Calculated properties

Formula; Symmetry; System; Functional; DOS near EF (about ±0.4 eV) [states/eV per atom]
HfTi4NbN6; P3m1; neutral nitrogen vacancy defect (site 5 of 6), 48-atom supercell; HSE; 0.326
Hf4CuZn; P4/mcc; neutral copper vacancy defect, 24-atom supercell; GGA-PBEsol; 1.056